Simulation summary

## Cu2ZnO4 (space group I4_1/a)
r²SCAN results
Cu–O nearest-neighbor distance: 1.84 Å
Zn–O nearest-neighbor distance: 1.98 Å